| Compound | Space group | Case | Theory | Calculated minimum direct band gap [eV] |
|---|---|---|---|---|
| hexagonal In2BN3 | No. 186 | - | DFT-PBEsol | 0.381 |
| tetragonal LaBiGa2O6 | No. 123 | P = 3 GPa | HSE06@PBE | 4.281 |
| orthorhombic AlB3N4 | No. 44 | P = 1.5 GPa | DFT (LDA) | 2.659 |
| Zn2SnSiO6 | R3 | - | DFT-PBEsol | 2.429 |
| rhombohedral Zn2SnGeO6 | No. 146 | - | DFT-PBEsol | 1.384 |
| tetragonal GaInAl2N4 | No. 123 | P = 4 GPa | HSE06@PBE | 3.705 |
| monoclinic HfSnGe4Si2O16 | No. 8 | -2% (100) biaxial strain | DFT (r2SCAN) | 3.295 |
| monoclinic In2GeSiO7 | No. 8 | -1.2% (010) biaxial strain | PBE0@PBE | 4.775 |